{"formula": "SiH3SiH2SiH2 on the Si-terminated (110) surface of Mo3Si precovered with 8.9 Cl/nm²", "case": "surface cell area 1.35 nm²", "xc": "RPBE//rev-vdW-DF2", "remark": "the same calculation in rev-vdW-DF2 missed its lab check on clean surfaces; the surface itself rearranges; the layer rearranges into a higher form than its reference, and a lower one may exist; an adsorbed state may be short-lived", "formation energy (against SiH4(g) and H2(g)) [eV]": 1.73}